DFT results

Formula  Symmetry  Method  Remark  Result
InN3Sc2  P-3m1  GGA-PBEsol  -  calculated E_gap 0.75 eV
TiWCN  R3m  SevenNet-0 (machine-learned potential)  doubtful: it relaxed to a cell whose proportions differ from the given one's by over 8%  atomic volume 10.1 Å³ per atom